Computed values

- Pt3Pb2Sb (Cmcm, orthorhombic): r2SCAN, intrinsic part, bands filled at 300 K spin Hall conductivity in r2SCAN 595 ħ/e S/cm, spin Hall conductivity in r2SCAN with the spin along its own flow 346 ħ/e S/cm
- Ta3GaC (Cmcm, orthorhombic): r2SCAN, intrinsic part, bands filled at 300 K spin Hall conductivity in r2SCAN -1165 ħ/e S/cm, spin Hall conductivity in r2SCAN with the spin along its own flow 149 ħ/e S/cm
- NaAu2Tl (P63/mmc): r2SCAN, intrinsic part, bands filled at 300 K spin Hall conductivity in r2SCAN 60 ħ/e S/cm, spin Hall conductivity in r2SCAN with the spin along its own flow 119 ħ/e S/cm
- Ba2Pt5Au (P2/m, monoclinic): r2SCAN, intrinsic part, bands filled at 300 K spin Hall conductivity in r2SCAN 413 ħ/e S/cm, spin Hall conductivity in r2SCAN with the spin along its own flow 739 ħ/e S/cm